crystal	case	theory	remark	average interatomic distance in the bonds that stretch [angstrom]
hydroxylated α-cristobalite SiO<sub>2</sub>(101) (single silanols, 4.9 OH/nm²)	band of the O-H stretch of OH bonded to Hf (the lower in wavenumber of 2 such; one mode per cell) at the reacting site after the step Hf-O-H* + SiMe3(NMe2) → Hf-O-SiMe3* + HNMe2 (earlier: HfCl4 binds at O-H and loses Cl as HCl, then H2O replaces the grafted group's Cl with OH, releasing HCl (three times)), in-plane cell area of 1.6 nm²	rev-vdW-DF2	another conformer than in r2SCAN+rVV10; the product may have lower forms	0.972